{"compound": "6-layer WSe2 in AbA BcB CaC BcB AbA BcB stacking", "system": "stacking sequence read from the bottom up, capital letters denote anions", "method": "r²SCAN+rVV10", "remark": "not checked against measurements", "mean electrostatic potential at layer 5's atoms minus layer 4's (from the bottom) [mV]": 48.1, "electron transfer upward from layer 4 to layer 5 [×10¹² cm⁻²]": -1.48, "mean electrostatic potential at layer 6's atoms minus layer 5's (from the bottom) [mV]": -54.4, "electron transfer upward from layer 5 to layer 6 [×10¹² cm⁻²]": 1.54}